Simulation summary

amorphous In-Ga-Zn oxide (In:Ga:Zn = 1:1:2), Ga atom (bonded to 4 O at 1.79 to 2.00 Å), defect-free, quenched sample 7
functional: LAK on r²SCAN geometries
remark: such values missed their lab check; a learned potential made the glass
⁷¹Ga quadrupole coupling constant (C_Q): 27.4 MHz